Calculations on orthorhombic perovskite LaGaO3 with DFT-HSE06 yield a total magnetic moment per atom of 0.00 μ_B/atom.
Calculations on Ga6Ge2SiS3 (Pna21) with DFT-r2SCAN yield a total magnetic moment per atom of 0.00 μ_B/atom.
Calculations on RbN3 (C2/m) with DFT-r2SCAN yield a total magnetic moment per atom of 0.00 μ_B/atom.
With DFT-r2SCAN, we obtain for KAu4Cd2 (I4/mmm) a total magnetic moment per atom of 0.00 μ_B/atom.
Calculations on Mg2Zn3Se5 (I-4m2) with DFT-r2SCAN yield a total magnetic moment per atom of 0.00 μ_B/atom.
With DFT-r2SCAN, we obtain for LiTlCdO3 (Pmn21) a total magnetic moment per atom of 0.00 μ_B/atom.
With r2SCAN+rVV10, we obtain for BaSiF6 (R-3) a total magnetic moment per atom of 0.00 μ_B/atom.
With DFT-PBEsol, we obtain for HfTiTc (I4mm) a total magnetic moment per atom of 0.00 μ_B/atom.